We ran r2SCAN meta-GGA on ilmenite-type magnesium metagermanate (R-3, #148) ([1-100] axis strained by -1.5%, remaining dimensions unchanged) (remark: doubtful) and found that its hole effective mass mh* harmonically averaged over directions is 1.604 m0.
We ran r2SCAN meta-GGA on Pb₃ZnHg₂Te₆ (Cmmm, #65) and found that its ρ_calc is 8.238 g/cc, its average nearest-neighbor distance ⟨dNN⟩ is 2.947 angstrom, its a is 6.412 angstrom, its unit-cell parameter b is 18.25 angstrom, its cell length c is 6.387 angstrom and its mean bond length between the Zn site and its 6 nearest neighbours is 3.031 angstrom.
When ZrNbSnS₆ (P3m1, #156) is calculated with PBEsol+DMFT, the largest persistent d-electron local moment in the paramagnet is 0.257 Bohr magnetons, the largest instantaneous d-electron local moment is 1.683 Bohr magnetons and the QP mass enhancement is 1.191.
When TaWCo₄ (P-3m1, #164) is calculated with GGA-PBEsol, the bulk modulus B0 is 296 GPa.
When Cs₃Rb₂CuBiSb (R3m, #160) is calculated with HSE06 hybrid DFT, the E_form is -0.40 eV/atom.
We ran HSE06 hybrid DFT on Mn3NP (Cmcm) (spins ferromagnetic) and found that its net spin moment is 2.60 Bohr magnetons per atom.
When C₁₀H₄N₄S₄ (P2₁/c, #14) (under 2 GPa) is calculated with DFT-LDA (remark: doubtful), the hole effective mass mh* harmonically averaged over directions is 1.094 m0.
When Ag₃Sn₅ (Pmmm, #47) is calculated with GGA-PBEsol (remark: without LO-TO splitting), the highest optical phonon frequency at Γ is 125 cm^-1.
When Mg₆Ag₂Ga (P-3m1, #164) is calculated with PET-MAD-S 1.6 (machine-learned potential), the second-order elastic constant C44 is 14.46 GPa, the ν_VRH is 0.345, the longitudinal sound velocity vl (polycrystalline) is 4.385 km/s, the polycrystalline transverse sound velocity is 2.132 km/s and the Debye temperature derived from elastic moduli is 265.4 K.
When Sr₃PtAl₂InSb₂ (Amm2, #38) is calculated with DFT-LDA, the electronic density of states near the Fermi level (within about 0.2 eV) is 0.318 states/eV per atom.
When Tl₂CdSiS₄ (I-42m, #121) (lattice fixed to that of Tl₂CdGeS₄) is calculated with HSE06 hybrid DFT, the electron band mass is 0.39 m0.
We ran PET-OMat-S (machine-learned potential) on Co5Al (P-62m) (at 8 GPa) and found that its mean atomic volume is 10.7 Å3/atom.
When In₄AlP₃Sb₂ (Imm2, #44) is calculated with MS0, the hole effective mass mh* harmonically averaged over directions is 0.100 m0.
We ran OFR2 on WFe₆Ir (P4/mmm, #123) and found that its net spin moment is 1.74 Bohr magnetons per atom.
We ran M06-SX on CrTe₅ (Cmcm, #63) (remark: doubtful: the k-mesh, or the interpolation on it, may be too coarse) and found that its net spin moment is 0.38 Bohr magnetons per atom.
We ran GGA-PBEsol on Mo₂GaC MAX phase (P6₃/mmc, #194) (-2.4% [0001] uniaxial strain) and found that its mean atomic volume is 13.0 Å3/atom.